Computed values

We ran HSE06 on interstitial O in 4H-SiC (space group P63mc) (4H polytype, charge -1, spin 1/2, about Cs symmetry, nucleus: C with 4 Si at 1.86 to 1.87 Å, 1.86 Å from the atom with the most spin, mean of 2 alike) (remark: this charge is never the stable one; probably depends on the cell's size) and found that its isotropic HFCC for ¹³C is 32.7 MHz, its ¹³C anisotropic hyperfine parameter b (A∥ = a + 2b) is 0.81 MHz, its local spin population from Voronoi analysis is 0.028 electrons and its s contribution to the site's PAW-sphere spin magnetisation is 0.004 electrons.